Calculated properties

At the CCSD(T) at the basis limit level, the insertion of Al(CH3) into H3Si-PH2 shows a binding energy of the pre-reaction complex of 11.58 kJ mol⁻¹, a ΔE‡ for insertion of 50.76 kJ mol⁻¹ and a reaction energy E_rxn of -140.92 kJ mol⁻¹. At the MP2 (PySCF) level, the N(NH2) + H3Ge–AsH2 insertion reaction shows a binding energy of the pre-reaction complex of 14.32 kJ mol⁻¹, a ΔE‡ for insertion of 52.02 kJ mol⁻¹ and a reaction energy E_rxn of -160.59 kJ mol⁻¹. At the OrbMol (a learned potential, on PBE0 structures) level, the AlH + H3Si–PH2 insertion reaction shows a binding energy of the pre-reaction complex of 6.24 kJ mol⁻¹, a ΔE‡ for insertion of 126.33 kJ mol⁻¹ and a reaction energy E_rxn of -123.99 kJ mol⁻¹. According to CCSD(T) at the basis limit, the AlH + H3SiH2Si–AsH2 insertion reaction has a binding energy of the pre-reaction complex of 17.64 kJ mol⁻¹, a ΔE‡ for insertion of 36.65 kJ mol⁻¹ and a reaction energy E_rxn of -152.34 kJ mol⁻¹. At the MP2 (Psi4) level, the insertion of SiI2 into H3Ge-NH2 shows a binding energy of the pre-reaction complex of 115.17 kJ mol⁻¹, a ΔE‡ for insertion of -29.40 kJ mol⁻¹ and a reaction energy E_rxn of -231.29 kJ mol⁻¹. According to OrbMol (a learned potential, on PBE0 structures), the Al(NH2) + H3Ge–OH insertion reaction has a binding energy of the pre-reaction complex of 25.92 kJ mol⁻¹, a ΔE‡ for insertion of -4.46 kJ mol⁻¹ and a reaction energy E_rxn of -221.38 kJ mol⁻¹. At the ωB97M-V (PySCF) level, the insertion of GaF into H3Sn-SbH2 shows a binding energy of the pre-reaction complex of 16.14 kJ mol⁻¹, a ΔE‡ for insertion of 131.18 kJ mol⁻¹ and a reaction energy E_rxn of -15.60 kJ mol⁻¹. At the ωB97M-V (PySCF) level, the insertion of GeHCl into ClH2Si-Cl shows a binding energy of the pre-reaction complex of 26.98 kJ mol⁻¹ and a reaction energy E_rxn of -69.70 kJ mol⁻¹.